Within r2SCAN with HSE06 band edges, substitutional Sc on the Si site (Sc_{Si}) in 3C-SiC (in the growth that favours it most, with chemical potentials relative to the elements of -1.22 eV for Sc and -0.53 eV for Si) (remark: not checked against measurements) is found to have a formation energy at the VBM for charge state -1 of 4.44 eV and a formation energy for EF in the middle of the band gap of 3.32 eV.
Within r2SCAN, Si at a Ni site of the [001] Σ5 (310) symmetric tilt grain boundary in C1 (CaF2-type) NiSi2 (one antisite atom per 0.92 nm²) (remark: not checked against measurements) is found to have an energy change on moving the solute from a substitutional site in bulk NiSi2 to the most stable segregation site of -1.60 eV.
gaseous Ag(OH) (name: hydroxosilver) was studied in ωB97X-D3(BJ), where its zero point energy (ZPE) equals 0.319 eV.
The migration of a substitutional Sb impurity atom into a neighboring V_Ru in Ru in P6_3/mmc, #194 (2.64 Å jump with fractional vector 0.33, 0.67, 0.5) was studied in RPBE + a wind-force scattering model (remark: the same calculation in r2SCAN missed its lab check; its sign is often wrong in transition metals), where its electromigration wind-force coefficient K, Z*_wind × ρ, with j parallel to the jump vector (negative = force in the direction of electron flow) equals 112 μΩ-cm.